Computed values

Ge(110) with a monolayer of H (one on each outermost Ge atom), etch step (*Ge)(*GeH)2GeH + H2O(g) → (*Ge)(*GeH)2Ge(OH) + H2(g) (H2O replacing H), 1.36 nm² cell by r2SCAN+rVV10 (remark: not checked against measurements) => adsorption energy before reaction (negative if bound) -0.15 eV, reaction energy (from the separated reactants to the separated products) -0.05 eV, reaction energy (from the separated reactants to the adsorbed products, before desorption) -0.10 eV, desorption energy of the gaseous product 0.05 eV
single-silanol-terminated (101) surface of α-cristobalite SiO2 with a hydroxyl density of 4.9 nm⁻², etch step (*O)3SiBr + HCl(g) → (*O)2SiBrCl + *OH (HCl breaking the Si-O back bond), 1.63 nm² cell by rev-vdW-DF2//r2SCAN+rVV10 (remark: not checked against measurements) => adsorption energy before reaction (negative if bound) -0.32 eV, reaction energy (from the separated reactants to the product) 0.93 eV, reaction energy (from the separated reactants to the product, at the best site found) 0.10 eV
adsorbate-free monoclinic HfO2(-111), reaction SiMe3(NMe2) → SiMe3* + NMe2* (dissociative adsorption), 1.31 nm² cell by HSE06-D3(BJ)//r2SCAN+rVV10 (remark: not checked against measurements) => adsorption energy before reaction (negative if bound) -1.48 eV, reaction energy (from the separated reactants to the product) -1.64 eV, reaction energy (from the separated reactants to the product, at the best site found) -2.07 eV
H-covered 4H-SiC(0001) surface with steps one bilayer high, reaction NH2(g) + H* → NH3(g) (abstraction by a radical) at a surface C atom at a step's edge, 2.62 nm² cell by HSE06-D3(BJ)//r2SCAN+rVV10 (remark: not checked against measurements) => adsorption energy before reaction (negative if bound) -0.22 eV, reaction energy (from the separated reactants to the separated products) -0.37 eV, reaction energy (from the separated reactants to the adsorbed products, before desorption) -0.63 eV, desorption energy of the gaseous product 0.26 eV
otherwise hydrogen-terminated Si(001) 2x1 surface, reaction GeH4(g) → GeH3* + H* (dissociative adsorption) at the two atoms of one dimer (bare Ge and bare Ge), 2.36 nm² cell by ωB97M-V//r2SCAN+rVV10 with a CCSD(T) cluster correction (remark: not checked against measurements) => adsorption energy before reaction (negative if bound) -0.31 eV, reaction energy (from the separated reactants to the product) -2.04 eV
hydroxylated m-ZrO2(001) with 7.5 bridging OH groups per nm², reaction O-HfCl3* + H2O → O-HfCl2(OH)* + HCl (co-reactant's ligand exchange; following O-H* + HfCl4 → O-HfCl3* + HCl; the grafted Hf is bonded to two O and one OH of the surface), 1.07 nm² cell by r2SCAN+rVV10 (remark: not checked against measurements) => adsorption energy before reaction (negative if bound) -1.28 eV
Cl-covered Si(001)-2×1, strained by +1.5% in its plane, reaction H(g) + Cl* → HCl(g) (abstraction by a radical) at a surface Si atom, 2.44 nm² cell by HSE06-D3(BJ)//r2SCAN+rVV10 (remark: not checked against measurements) => adsorption energy before reaction (negative if bound) -0.02 eV, reaction energy (from the separated reactants to the separated products) -0.33 eV, reaction energy (from the separated reactants to the adsorbed products, before desorption) -0.50 eV, desorption energy of the gaseous product 0.17 eV
beta-Si3N4 (0001) surface, 6.0 NH2/nm² + 6.0 NH/nm², reaction N-HfCl2(NH2)* + NH3 → N-HfCl(NH2)2* + HCl (co-reactant's ligand exchange; following N-H* + HfCl4 → N-HfCl3* + HCl and then N-HfCl3* + NH3 → N-HfCl2(NH2)* + HCl; the grafted Hf is bonded to one N and three NH2 of the surface), 1.50 nm² cell by r2SCAN+rVV10 (remark: not checked against measurements) => adsorption energy before reaction (negative if bound) -0.47 eV, reaction energy (from the separated reactants to the separated products) 1.32 eV, reaction energy (from the separated reactants to the adsorbed products, before desorption) -0.46 eV, desorption energy of the gaseous product 1.78 eV
clean Mo(110) slab, etch step CHF3(g) → CHF2 (on 3 Mo) + F (on 3 Mo) (CHF3 breaking its C-F bond), 1.12 nm² cell by r2SCAN+rVV10 (remark: not checked against measurements) => adsorption energy before reaction (negative if bound) -0.26 eV, reaction energy (from the separated reactants to the product) -2.07 eV
(10-10) surface of AlN with one NH2 group on each outermost aluminum atom and one hydrogen atom on each outermost nitrogen atom, reaction N-AlMe2* + NH2 → N-AlMe(CH2)* + NH3 (hydrogen abstraction by a radical; following N-H* + AlMe3 → N-AlMe2* + CH4; the grafted Al is bonded to one N and one NH2 of the surface), 0.93 nm² cell by rev-vdW-DF2//r2SCAN+rVV10 (remark: not checked against measurements; no other adsorption site was searched) => adsorption energy before reaction (negative if bound) -0.20 eV
hydroxylated α-Al2O3(0001), with 15.3 bridging OH per nm², reaction O-H* + SiMe3(NC4H8) → O-SiMe3* + pyrrolidine (first ligand exchange), 1.37 nm² cell by ωB97M-V//r2SCAN+rVV10 (remark: not checked against measurements) => adsorption energy before reaction (negative if bound) -0.97 eV, reaction energy (from the separated reactants to the separated products) -0.55 eV, reaction energy (from the separated reactants to the adsorbed products, before desorption) -1.03 eV, desorption energy of the gaseous product 0.48 eV
clean cobalt (0001) surface, reaction MoO2Cl2 → MoOCl2* + O* (dissociative adsorption), 0.84 nm² cell by rev-vdW-DF2//r2SCAN+rVV10 (remark: not checked against measurements) => adsorption energy before reaction (negative if bound) -2.13 eV, reaction energy (from the separated reactants to the product, at the best site found) -1.91 eV